Simulation summary

We ran HSE06 on r2SCAN+rVV10 geometries on monoclinic HfO2, space group P21/c, doped with strontium (3.12% of cation sites) and containing 1.56% compensating oxygen vacancies (lattice-matched to the polar phase's (111) plane under +1% biaxial strain, own minimum-energy orientation, cation disorder from a single Hf31SrO63 SQS) (remark: not checked against measurements) and found that its energy of the highest filled state with respect to the polar Pca2_1 film's, with the anions as the alignment reference is -0.04 eV and its conduction band edge relative to that of the polar Pca21 film, with levels aligned at the anions is -0.05 eV.
We ran HSE06 on r2SCAN+rVV10 geometries on Pca2₁ ZrO2 with 6.25% Ge on the cation sites (lattice-matched to the polar phase's (111) plane under 0% biaxial strain, own minimum-energy orientation, cation disorder from a single Zr30Ge2O64 SQS) (remark: not checked against measurements) and found that its energy of the highest filled state with respect to the polar Pca2_1 film's, with the anions as the alignment reference is 0.00 eV and its conduction band edge relative to that of the polar Pca21 film, with levels aligned at the anions is 0.00 eV.